Calculated properties

rhombohedral yttrium nickelate (R-3) / r2SCAN+U / theoretical density: 6.18 g/cm^3
monoclinic HgTi2N2Cl4 (P21/c) / r2SCAN+rVV10 / theoretical density: 4.29 g/cm^3 / ΔE vs. competing phases: 36 meV/atom / crystal binding energy relative to isolated atoms: 4.35 eV atom⁻¹
hexagonal TiW4C5 (P63/mmc), spin polarization neglected / GGA-PBE / theoretical density: 13.28 g/cm^3 / crystal binding energy relative to isolated atoms: 8.01 eV atom⁻¹ / N(EF): 0.22 per eV per atom
orthorhombic nickel(II) hydroxide (Pmn21) / r2SCAN meta-GGA / theoretical density: 4.17 g/cm^3 / crystal binding energy relative to isolated atoms: 4.06 eV atom⁻¹; vs experiment: Ni(OH)2 (P-3m1): density = 3.94 g/cm³ (X-ray)
monoclinic Cs2RbTe2 (C2/m) / r2SCAN+rVV10 / theoretical density: 3.99 g/cm^3 / ΔE vs. competing phases: 65 meV/atom / crystal binding energy relative to isolated atoms: 2.60 eV atom⁻¹
KNb(BO3)2 (R-3) / r2SCAN+rVV10 / theoretical density: 3.39 g/cm^3 / crystal binding energy relative to isolated atoms: 6.45 eV atom⁻¹
tetragonal Cu3FeS4 (I-42m) / r2SCAN meta-GGA / theoretical density: 4.41 g/cm^3 / ΔE vs. competing phases: 1 meV/atom / crystal binding energy relative to isolated atoms: 3.93 eV atom⁻¹ / N(EF): 0.47 per eV per atom; vs experiment: Cu3FeS4 (idaite): density = 4.2 g/cm³ (specific gravity)
Y5NiPb3 (P63/mcm) / r2SCAN meta-GGA / theoretical density: 7.68 g/cm^3 / ΔE vs. competing phases: 20 meV/atom / crystal binding energy relative to isolated atoms: 4.42 eV atom⁻¹ / N(EF): 0.74 per eV per atom